Simulation summary

Formula	Symmetry	Functional	ΔEf [eV atom⁻¹]
AuNb5	P4/mmm	HSE06	-0.04